Simulation summary

Q: What does revPBE give for O substituting for F in ZnZrF6 (Fm-3m) (16.7% O)?
A: The total spin moment ms of the cell is 1 Bohr magnetons and the maximum local spin moment is 0.665 Bohr magnetons.

Q: What does AM05+U give for Sn_In in GaAlInYO6 (R3, no. 146) (on 1 of 4 sublattice sites) (remark: doubtful)?
A: The total spin moment ms of the cell is 0.924 Bohr magnetons.

Q: What does PBE give for Ru_Nb in ordered KTa0.5Nb0.5O3 (P4/mmm, no. 123) (on 1 of 4 sublattice sites)?
A: The total spin moment ms of the cell is 3 Bohr magnetons.

Q: What does LDA give for Se_As in a sheet of Zn2AsBr (on 1 of 9 sublattice sites) (remark: doubtful)?
A: The total spin moment ms of the cell is 0.500 Bohr magnetons and the maximum local spin moment is 0.128 Bohr magnetons.

Q: What does r2SCAN give for Nb_Ge (site 1 of 2) in ordered Ge1.5Si1.5N4 (C2, no. 5) (on 1 of 6 sublattice sites)?
A: The total spin moment ms of the cell is 0.999 Bohr magnetons and the maximum local spin moment is 0.703 Bohr magnetons.

Task: estimate the PBE result for a neutral Al vacancy (site 1 of 3) in InAl3O6 (R3) (40-atom cell).
Answer: total spin moment ms of the cell 3 Bohr magnetons and maximum local spin moment 0.359 Bohr magnetons

Q: What does LDA give for neutral Vac_Ge in beta-Ge3N4 (P6_3/m, no. 176) (28-atom supercell)?
A: The total spin moment ms of the cell is 4 Bohr magnetons and the maximum local spin moment is 0.344 Bohr magnetons.

Q: What does LDA give for Hg_Al in lanthanum yttrium aluminum oxide LaYAl2O6 (R32, no. 155) (on 1 of 8 sublattice sites)?
A: The total spin moment ms of the cell is 1 Bohr magnetons and the maximum local spin moment is 0.163 Bohr magnetons.